Simulation summary

compound, space group, theory, result
monoclinic Al₂Ca₃Ge₄, "C2/m, No. 12", r2SCAN, NN Ge–Ge separation 2.42 Å; shortest Al–Ge bond length 2.56 Å; shortest Ca–Ge bond length 3.01 Å
Zn3GaRhO6, R3m, r2SCAN, shortest Ga–O bond length 1.86 Å; shortest Zn–O bond length 1.95 Å; shortest Rh–O bond length 2.08 Å
tetragonal Ra₃S₇Ti₂, "I4/mmm, No. 139", r2SCAN+rVV10, shortest Ti–S bond length 2.41 Å; shortest Ra–S bond length 3.25 Å
rhombohedral Mn₂NiO₂₄P₆V₃, "R3, No. 146", r2SCAN+U, shortest P–O bond length 1.48 Å; shortest V–O bond length 1.84 Å; shortest Ni–O bond length 1.97 Å; shortest Mn–O bond length 2.15 Å
RbMgRuBr6, P312, r2SCAN+rVV10, shortest Ru–Br bond length 2.52 Å; shortest Mg–Br bond length 2.65 Å; shortest Rb–Br bond length 3.37 Å
monoclinic AgPuRbS₃, "P2₁/m, No. 11", r2SCAN+rVV10, shortest Ag–S bond length 2.51 Å; shortest Pu–S bond length 2.64 Å; shortest Rb–S bond length 3.36 Å
orthorhombic C₄Lu₄Ni₁₃, "Cmmm, No. 65", r2SCAN, NN C–C separation 1.36 Å; shortest Ni–C bond length 1.85 Å; NN Ni–Ni separation 2.37 Å; shortest Lu–Ni bond length 2.60 Å
orthorhombic Ba₂MnO₆Ta, "Pnma, No. 62", r2SCAN+U, shortest Ta–O bond length 1.93 Å; shortest Mn–O bond length 1.96 Å; shortest Ba–O bond length 2.78 Å
RhAsO4, Cmmm, r2SCAN, shortest As–O bond length 1.79 Å; shortest Rh–O bond length 1.99 Å
triclinic Co₂K₂O₆Pa, "P1, No. 1", r2SCAN+U, shortest Co–O bond length 1.77 Å; shortest Pa–O bond length 2.11 Å; shortest K–O bond length 2.71 Å
tetragonal O₆Rh₂Ru, "P4₂/mnm, No. 136", r2SCAN, shortest Ru–O bond length 1.91 Å; shortest Rh–O bond length 1.96 Å
rhombohedral CuGa₃Hf₂, "R-3m, No. 166", r2SCAN, shortest Cu–Ga bond length 2.54 Å; shortest Hf–Ga bond length 2.97 Å